First-principles data

Q: What does DFT-HSE06 give for As at an interstitial site in silicon carbodiimide nitride (Si₂CN₄) in #41 (remark: a lower state may be missing; the host's gap may be too narrow; this method missed its lab check)?
A: The charge-state transition level (3+/2+) referenced to the VBM is 0.75 eV, the charge-state transition level (3+/2+) under the CBM is 5.06 eV, the charge-state transition level (2+/+) referenced to the VBM is 1.31 eV, the charge-state transition level (2+/+) under the CBM is 4.50 eV, the charge-state transition level (+/0) referenced to the VBM is 2.35 eV and the charge-state transition level (+/0) under the CBM is 3.46 eV.

Q: What does DFT-r2SCAN give for an O atom (bonded to 3 Ga; 3.77 Å from the defect) (the lower in shift of 2 such) at interstitial H (charge +1; as a hydroxyl; nearest metals Ga at 2.5 Å, Ga at 2.7 Å, Ga at 2.8 Å, Ga at 2.8 Å and Ga at 2.8 Å) in Ga₂O₃ in the amorphous state (remark: not checked against measurements; a learned potential made the glass; without the cell's charged background, about 0.2 eV higher per unit of positive charge; with the core hole its sign may differ)?
A: The initial-state contribution to the O 1s binding energy shift from the average over O atoms in the defect-free film is -0.01 eV and the initial-state chemical shift of the O 1s XPS binding energy from the same atom's defect-free value is 0.33 eV.

Task: estimate the RPBE on r²SCAN geometries result for the O knock-on in hafnium oxide (HfO₂) (monoclinic baddeleyite structure, axes a < b < c, β = 99°, bonded to 4 Hf, 192-atom cell at 0 K, kicked about 3° off [010], 48° from pointing at a bonded neighbour, on a line that passes 0.4 Å from the O atom 2.7 Å ahead, one trajectory after a recoil of 24.8 eV) (remark: not checked against measurements).
Answer: total formation energy of the relaxed residual defects 4.79 eV

Task: estimate the PBE0-D3(BJ) result for the gas-phase reaction CH3CH(CH3)NCHCHO → CH3CHNCHCHO + CH3.
Answer: ΔH_298K of reaction 273.0 kJ mol⁻¹ and ΔS_reaction (T = 298 K, P = 1 bar) 172 J/(mol K)

Q: What does r²SCAN+rVV10 give for the reaction BuPO3H2 → O2P(OH)Bu* + H* (by O-H scission; BuPO3H2 = butylphosphonic acid) on model ruthenium native oxide, disordered RuO₂ on Ru(0001), OH density 3.8 per nm² (1.57 nm² cell) (remark: a structure isn't fully relaxed; one patch of a glass that a learned potential made)?
A: The H–O separation at the saddle point for the bond that forms is 1.23 angstrom, the O–H separation at the saddle point for the bond that breaks is 1.15 angstrom and the lower bound on the imaginary frequency of the transition state is 327 cm⁻¹.

Q: What does harmonic transition-state theory on optB88-vdW//rev-vdW-DF2 give for SiH* → H* + Si* on Si-terminated IrSi(011) (b < a < c setting) (remark: the same calculation in rev-vdW-DF2 missed its lab check on barriers; no saddle, as the path falls straight to the products)?
A: The log10 of the forward rate constant in s⁻¹ at 200 °C is 9.9, the log10 of the forward rate constant in s⁻¹ at 300 °C is 10.4, the log10 of the forward rate constant in s⁻¹ at 400 °C is 10.8 and the log10 of the reverse rate constant in s⁻¹ at 300 °C, per site at unit coverages is 9.5.

Q: What does r²SCAN+rVV10 give for α-PbO₂-type TiO₂ with 1 Zr substituted for Ti per 16 formula units (stress-free) (remark: this method missed its lab check; these methods wrongly put other TiO2 phases below rutile; the α-PbO2-type cell's phonons weren't tested)?
A: The E − E_rutile is -36.4 meV per formula unit.

Q: What does rev-vdW-DF2 give for Ru(101̄5) with adsorbed CHCCCH (remark: this method missed its lab check)?
A: The ΔE_ads (negative for stable adsorption) is -4.96 eV and the formation energy referenced to gas-phase CH₄ and H₂ is 3.89 eV.